Computed values

Formula  Symmetry  Method  Calculated E_gap [eV]  lab value
TlMnLaMoO6  F-43m  PBE  0.00  -
MgO  -  HSE06  6.50  band gap 7.8 eV (magnesia)